First-principles data

PtHf2Se4S2 [P3m1, No. 156] by r²SCAN+D4 → r2SCAN BTE phonon thermal conductivity κph in the direction of poorest heat conduction at room temperature 0.68 W m-1 K-1, coherence fraction κC/(κP + κC) at room temperature from r2SCAN BTE calculations 0.0 %, r2SCAN+vdW average phonon linewidth-to-frequency ratio at room temperature 2.1 %, κL,max/κL,min (r2SCAN+vdW, 300 K) 39.3, MFP below which phonons contribute 50% of κ_lat at room temperature (r²SCAN, BTE) 96.5 nm, average lattice thermal conductivity κL at room temperature without isotope scattering (Boltzmann transport equation, r2SCAN) 18.67 W m-1 K-1
SrCd2As2 [P-3m1] by r²SCAN+rVV10 → r2SCAN BTE phonon thermal conductivity κph in the direction of poorest heat conduction at room temperature 2.71 W m-1 K-1, coherence fraction κC/(κP + κC) at room temperature from r2SCAN BTE calculations 3 %, average phonon broadening relative to mode frequency at room temperature from the BTE with the r2SCAN functional 2.9 %, r2SCAN Boltzmann-transport lattice thermal conductivity anisotropy (highest/lowest direction) at room temperature 1.29, MFP below which phonons contribute 50% of κ_lat at room temperature (r²SCAN, BTE) 48.7 nm, average lattice thermal conductivity κL at room temperature without isotope scattering (Boltzmann transport equation, r2SCAN) 3.27 W m-1 K-1